Computed values

* VZrSr2O6 (Pnma, no. 62): r2SCAN+U V–O nearest-neighbor distance 1.85 Å, Zr–O nearest-neighbor distance 2.03 Å, Sr–O nearest-neighbor distance 2.76 Å
* Sr6Co2RuO12 (C2/m): r2SCAN+U Co–O nearest-neighbor distance 1.92 Å, Ru–O nearest-neighbor distance 1.92 Å, Sr–O nearest-neighbor distance 2.47 Å
* V2BrCl3 (C2/m): r2SCAN+U+rVV10 ΔHf -1.51 eV per atom
* HfSb2 (Pnnm): DFT (r2SCAN) average QTAIM charge of Hf 1.46 e, average QTAIM charge of Sb -0.73 e
* Pt6NiTi (P4/mmm, no. 123): DFT (r2SCAN) magnitude of the Ni quadrupole coupling constant 39.9 MHz, maximum nickel nuclear quadrupole resonance (NQR) frequency 20.0 MHz
* Sc2IrCuGa4 (Amm2): DFT (r2SCAN) shear modulus of elasticity 62.7 GPa, Young's modulus E 161 GPa, Poisson's ratio ν 0.28, ρ 7.98 g/cm^3, hydrostatic bulk modulus 123 GPa, universal anisotropy factor AU 0.69
* AgCo2Zr2 (P4/mbm, no. 127): DFT (r2SCAN) 11 component of the elastic stiffness tensor in Voigt notation 198 GPa, 12 component of the elastic stiffness tensor in Voigt notation 92.5 GPa, 13 component of the elastic stiffness tensor in Voigt notation 96.2 GPa, 33 component of the elastic stiffness tensor in Voigt notation 187 GPa, 44 component of the elastic stiffness tensor in Voigt notation 58.5 GPa, 66 component of the elastic stiffness tensor in Voigt notation 67.9 GPa
* InAg3F7 (Cm, no. 8): DFT (r2SCAN) shear modulus of elasticity 14.1 GPa, Young's modulus E 39.4 GPa, Poisson's ratio ν 0.40, ρ 6.02 g/cm^3, hydrostatic bulk modulus 58.7 GPa, universal anisotropy factor AU 2.1
* RuMgLa (Cmce, no. 64): DFT (r2SCAN) σ_abs/V for a small spherical nanoparticle in water at λ = 400–700 nm 14 μm²/μm³, σ_abs/V for a small spherical nanoparticle in water at λ = 700–1350 nm 5.9 μm²/μm³
* WNbTa14 (Cmmm, no. 65): DFT (r2SCAN) color coordinate L* 70, redness (a*) 7, b* -3, C* (CIELAB color) 7
* IrLa6P2S3 (C2/m, no. 12): r2SCAN+rVV10 Drude plasma energy ħΩ_p 2.17 eV, rms Fermi velocity ⟨v_F²⟩^(1/2) 3.22 ×10⁵ m/s, product of resistivity and mean free path 37.7 ×10⁻¹⁶ Ω m², minimum plasma frequency 1.46 eV, plasma frequency along the direction where it is highest 2.62 eV, electrical resistivity times electron mean free path (ρ·λ) for transport along the best axis 25.4 ×10⁻¹⁶ Ω m²
* AgBF5 (C2/c, no. 15): DFT (r2SCAN) B/G ratio 3.50, speed of sound (longitudinal) 3.13 km s⁻¹, shear wave velocity 1.42 km s⁻¹, average elastic wave velocity vm 1.60 km s⁻¹, Debye temp. 201 K, minimum lattice thermal conductivity 0.59 W/m·K